Crystal, Symmetry, Functional, Remark, Energy of mixing from ScAsO3 and ScSbO3 in the R3m structure [meV/atom]
rhombohedral Sc4Sb3AsO12, R3m, MS2, doubtful: it includes the strain energy of another functional's geometry, 2.155